1. PbS (P63/m): DFT-HSE06 computed band gap 1.97 eV; vs lab value: PbS (phase not stated): band gap = 0.4 eV (298 K, depends on assumed effective masses, p-n junction measurements)
2. CsK3Zn2Sn2 (#6): DFT-r2SCAN E above hull 13 meV/atom, cohesive energy Ec 1.83 eV atom⁻¹, volumetric mass density 3.40 g/cm^3, energy of formation including the spin-orbit interaction -0.242 eV atom⁻¹
3. KAmS2 (#166): r2SCAN+rVV10 unscreened Drude plasma energy 1.44 eV, unscreened plasma energy (minimum over polarisation directions) 0.38 eV, lowest bulk plasmon energy 0.96 eV, transparency bandwidth above the plasmon resonance 0.00 eV, solar absorptance of an opaque sample 82 %, daylight transmission at 10 nm thickness 70 %
4. ZnTeO4 (#15): r2SCAN shifted to the HSE06 gap long-wavelength index of refraction 1.85, ε∞ 3.43, real part of the complex refractive index at 589 nm 1.89, Δn (long-wavelength limit) 0.089, Δn at 589 nm 0.100, Abbe value 31
5. Fe3Co4 (#139): DFT-r2SCAN bulk modulus B0 203 GPa
6. MgHfPd2Ga2 (#164): DFT-r2SCAN bulk modulus B0 103 GPa
7. Ba2LaMnSe5 (#36): r2SCAN+rVV10 shortest Mn–Se distance 2.38 angstrom, shortest La–Se distance 2.87 angstrom, shortest Ba–Se distance 3.23 angstrom
8. Ca4AgGa (#123): DFT-r2SCAN unscreened Drude plasma energy 4.28 eV, lowest bulk plasmon energy 10.14 eV, −Re(ε)/Im(ε) at a wavelength of 633 nm 1.7, solar absorptance of an opaque sample 29 %, daylight transmission at 10 nm thickness 56 %, hyperbolic window width 0.00 eV